## InLa₃Li₃Si₂ (P6̄2m)
r2SCAN results
interband ε_2 at 0.5 eV: 19
interband ε_2 at 0.75 eV: 14
interband ε_2 at 1 eV: 14
interband ε_2 at 1.25 eV: 20
interband ε_2 at 1.5 eV: 20
interband ε_2 at 2 eV: 20

## SnPd₆Ca₂ (C2/m)
r2SCAN results
interband ε_2 at 3 eV: 8.9
interband ε_2 at 5 eV: 5.2

## Au₄AgCa₂Si₃ (P4̄m2)
r2SCAN results
interband ε_2 at 0.5 eV: 63
interband ε_2 at 0.75 eV: 32
interband ε_2 at 1 eV: 20
interband ε_2 at 1.25 eV: 17
interband ε_2 at 1.5 eV: 14
interband ε_2 at 2 eV: 13

## AuPt (R3̄m)
r2SCAN results
interband ε_2 at 0.5 eV: 54
interband ε_2 at 0.75 eV: 47
interband ε_2 at 1 eV: 33
interband ε_2 at 1.25 eV: 25
interband ε_2 at 1.5 eV: 21
interband ε_2 at 2 eV: 20

## L12 Ir₃Nb
r2SCAN results
interband ε_2 at 0.5 eV: 10
interband ε_2 at 0.75 eV: 22
interband ε_2 at 1 eV: 33
interband ε_2 at 1.25 eV: 38
interband ε_2 at 1.5 eV: 26
interband ε_2 at 2 eV: 45

## Y2MgAl (Fm-3m)
r2SCAN results
interband ε_2 at 0.5 eV: 0.41
interband ε_2 at 0.75 eV: 30
interband ε_2 at 1 eV: 18
interband ε_2 at 1.25 eV: 26
interband ε_2 at 1.5 eV: 30
interband ε_2 at 2 eV: 26

## Ru₂TaCa (P4/mmm)
r2SCAN results
interband ε_2 at 3 eV: 14
interband ε_2 at 5 eV: 13

## Cu₆PtPd₅ (C2/m)
r2SCAN results
interband ε_2 at 3 eV: 10
interband ε_2 at 5 eV: 5.1

## CrMnRuSb (F-43m)
r2SCAN results
interband ε_2 at 3 eV: 16
interband ε_2 at 5 eV: 8.9

## Zn₂AgLa₈ (C2/m)
r2SCAN results
interband ε_2 at 0.5 eV: 98
interband ε_2 at 0.75 eV: 65
interband ε_2 at 1 eV: 51
interband ε_2 at 1.25 eV: 41
interband ε_2 at 1.5 eV: 35
interband ε_2 at 2 eV: 23

## RuMnP (P6̄2m)
r2SCAN results
interband ε_2 at 3 eV: 22
interband ε_2 at 5 eV: 8.1

## Sc2Ni6P5 (I4/mmm)
r2SCAN results
interband ε_2 at 0.5 eV: 64
interband ε_2 at 0.75 eV: 37
interband ε_2 at 1 eV: 22
interband ε_2 at 1.25 eV: 17
interband ε_2 at 1.5 eV: 20
interband ε_2 at 2 eV: 14

## ZnCuHfSc (P4mm)
r2SCAN results
interband ε_2 at 0.5 eV: 43
interband ε_2 at 0.75 eV: 32
interband ε_2 at 1 eV: 19
interband ε_2 at 1.25 eV: 21
interband ε_2 at 1.5 eV: 20
interband ε_2 at 2 eV: 17

## LaMg2Zn2In2 (R-3m)
r2SCAN results
interband ε_2 at 0.5 eV: 22
interband ε_2 at 0.75 eV: 21
interband ε_2 at 1 eV: 28
interband ε_2 at 1.25 eV: 27
interband ε_2 at 1.5 eV: 24
interband ε_2 at 2 eV: 28

## CaTa2Ir2 (I4/mmm)
r2SCAN results
interband ε_2 at 3 eV: 12
interband ε_2 at 5 eV: 11

## CaPdCuSi2 (I-4m2)
r2SCAN results
interband ε_2 at 0.5 eV: 48
interband ε_2 at 0.75 eV: 26
interband ε_2 at 1 eV: 21
interband ε_2 at 1.25 eV: 19
interband ε_2 at 1.5 eV: 12
interband ε_2 at 2 eV: 8.9

## Pt₅Ca₂Si₂ (P4/mmm)
r2SCAN results
interband ε_2 at 0.5 eV: 40
interband ε_2 at 0.75 eV: 44
interband ε_2 at 1 eV: 39
interband ε_2 at 1.25 eV: 39
interband ε_2 at 1.5 eV: 39
interband ε_2 at 2 eV: 29

## Y4GaSnN (Cmcm)
r2SCAN results
interband ε_2 at 3 eV: 8.5
interband ε_2 at 5 eV: 7.5

## Ti₂Se₂S (R3̄m)
r²SCAN+rVV10 results
interband ε_2 at 0.5 eV: 46
interband ε_2 at 0.75 eV: 17
interband ε_2 at 1 eV: 11
interband ε_2 at 1.25 eV: 15
interband ε_2 at 1.5 eV: 17
interband ε_2 at 2 eV: 11

## Sn₄PtRuCa₂ (Amm2)
r2SCAN results
interband ε_2 at 0.5 eV: 54
interband ε_2 at 0.75 eV: 33
interband ε_2 at 1 eV: 21
interband ε_2 at 1.25 eV: 24
interband ε_2 at 1.5 eV: 18
interband ε_2 at 2 eV: 15

## LiRuSn4 (I4/mcm)
r2SCAN results
interband ε_2 at 3 eV: 24
interband ε_2 at 5 eV: 10

## Rh₂CeSi (Cmcm)
r2SCAN results
interband ε_2 at 0.5 eV: 57
interband ε_2 at 0.75 eV: 42
interband ε_2 at 1 eV: 32
interband ε_2 at 1.25 eV: 31
interband ε_2 at 1.5 eV: 26
interband ε_2 at 2 eV: 23

## Sn₃Tl₂Te₄ (C2/m)
r²SCAN+rVV10 results
interband ε_2 at 3 eV: 19
interband ε_2 at 5 eV: 3.8

## CaZrPt2Ga2 (P-3m1)
r2SCAN results
interband ε_2 at 3 eV: 15
interband ε_2 at 5 eV: 7.4

## Sn₃Au₈Sr₃ (Pnnm)
r2SCAN results
interband ε_2 at 0.5 eV: 71
interband ε_2 at 0.75 eV: 55
interband ε_2 at 1 eV: 42
interband ε_2 at 1.25 eV: 31
interband ε_2 at 1.5 eV: 26
interband ε_2 at 2 eV: 19

## Zn₅Cu₅Mg₂ (Pmmm)
r2SCAN results
interband ε_2 at 3 eV: 8.5
interband ε_2 at 5 eV: 4.1

## Pd₄Zr₃P₄ (Immm)
r2SCAN results
interband ε_2 at 3 eV: 15
interband ε_2 at 5 eV: 8.1

## AgTi₃ (Pm3̄n)
r2SCAN results
interband ε_2 at 3 eV: 11
interband ε_2 at 5 eV: 5.7

## Ga₃InBa (I4mm)
r2SCAN results
interband ε_2 at 0.5 eV: 49
interband ε_2 at 0.75 eV: 37
interband ε_2 at 1 eV: 22
interband ε_2 at 1.25 eV: 22
interband ε_2 at 1.5 eV: 27
interband ε_2 at 2 eV: 23

## CuPd₅Mg₂ (Pbam)
r2SCAN results
interband ε_2 at 0.5 eV: 92
interband ε_2 at 0.75 eV: 41
interband ε_2 at 1 eV: 28
interband ε_2 at 1.25 eV: 21
interband ε_2 at 1.5 eV: 20
interband ε_2 at 2 eV: 16

## IrMg₄Sr (Pmma)
r2SCAN results
interband ε_2 at 0.5 eV: 103
interband ε_2 at 0.75 eV: 52
interband ε_2 at 1 eV: 31
interband ε_2 at 1.25 eV: 29
interband ε_2 at 1.5 eV: 18
interband ε_2 at 2 eV: 11

## SnCuY₂ (Amm2)
r2SCAN results
interband ε_2 at 0.5 eV: 36
interband ε_2 at 0.75 eV: 29
interband ε_2 at 1 eV: 23
interband ε_2 at 1.25 eV: 23
interband ε_2 at 1.5 eV: 16
interband ε_2 at 2 eV: 15